According to MS0, Sr2ScAgF8 in I4/mmm has an E_f of -3.47 eV/atom.
According to DFT-PBEsol, La3Zn3SiGe2 in R32 has an E_f of -0.69 eV/atom.
According to DFT-PBEsol, Ga4AlSb4As in I-4m2 has an E_f of -0.13 eV/atom.
According to DFT (r2SCAN), SnGe2SiO8 in Cmmm has an E_f of -2.03 eV/atom.
According to r2SCAN+D3(BJ), Cu2ZnSnS2Se2 in C2 (remark: doubtful: it includes the strain energy of another functional's geometry) has an E_f of -0.53 eV/atom.
According to BEEF-vdW, Ta5MoN6 in P-62m has an E_f of -0.93 eV/atom.
At the r2SCAN+D3(BJ) level, CaZnAsI in R-3m shows an E_f of -1.28 eV/atom.
According to hybrid DFT (HSE06), Sc3Pd2Mg in P4/mmm (remark: doubtful: it includes the strain energy of another functional's geometry) has an E_f of -0.71 eV/atom.